Simulation summary

| Crystal | System | Method | Remark | Result |
|---|---|---|---|---|
| a-Si<sub>4</sub>O<sub>5</sub>N<sub>2</sub> | reaction Si-N + HBr → Si-Br + H-N of one molecule with one Si-N bond, cleavage of one 1.75 Å bond selected for a low-lying TS, attacked Si coordinated to 2 O and 2 N, departing N to 3 Si at 115° and 129° relative to the cleaved bond | r2SCAN+rVV10 | a learned potential made the glass; the attacked bond doesn't fully break | zero-point correction to the transition-state energy (relative to the free gas and the empty glass) -0.01 eV; zero-point correction to the reaction energy (from the free gas and the empty glass) 0.16 eV |
| 2×1-reconstructed Si<sub>0.5</sub>Ge<sub>0.5</sub>(100) surface, one Cl per dimer atom | etch step (*Si)GeCl3 + Cl(g) → *Si• + GeCl4(g) (Cl• breaking the last Ge-Si back bond, from the Ge side; once the site has reacted with 2 Cl2), Ge site with initial d(Ge–Cl) = 2.17, 2.18, 2.19 Å and d(Ge–Si) = 2.53 Å, 1.22 nm² supercell | r2SCAN+rVV10 | includes the strain of a crowded layer; one random arrangement of the alloy; without the halogen atom's spin-orbit coupling | zero-point correction to the transition-state energy (relative to the separated reactants) 0.00 eV; zero-point correction to the adsorption energy before reaction 0.01 eV; zero-point correction to the reaction energy (from the separated reactants to the separated products) 0.02 eV |
| hydrogen-free silicon oxycarbide glass with 9 atomic percent carbon (simulated as Si<sub>42</sub>C<sub>10</sub>O<sub>64</sub>) | reaction Si-O + CH3OH → Si-OCH3 + H-O of one molecule with one Si-O bond, local geometry of one site selected for a low transition state: Si–O 1.67 Å, Si–O–Si 133°, 4 O nearest neighbours at the attacked Si, 2 Si at the leaving O | r2SCAN+rVV10 | the glass is a bond-switching model | zero-point correction to the transition-state energy (relative to the free gas and the empty glass) -0.03 eV; zero-point correction to the reaction energy (from the free gas and the empty glass) 0.07 eV |
| clean monoclinic HfO<sub>2</sub>(-111) surface | ligand transfer O* + BBr3 → O-BBr2* + Br*, which hands Br to a top Hf atom (originally bonded to 6 O), surface unit cell of 1.31 nm² | r2SCAN+rVV10 | the saddle covers only a later part of the step | zero-point correction to the transition-state energy (relative to the separated reactants) 0.04 eV |
| a-HfSiO<sub>4</sub> | reaction Si-O + HBr → Si-Br + H-O of one molecule with one Si-O bond, for one 1.61 Å Si–O bond chosen for a low-energy transition state, attacked Si bonded to 4 O, leaving O bonded to 1 Si and 1 Hf with a bond angle of 109° | r2SCAN+rVV10 | a learned potential made the glass; other bonds change too; rough, as the saddle's unstable mode wasn't resolved; the attacked bond doesn't fully break; a higher saddle may lie on the way | zero-point correction to the transition-state energy (relative to the free gas and the empty glass) 0.14 eV |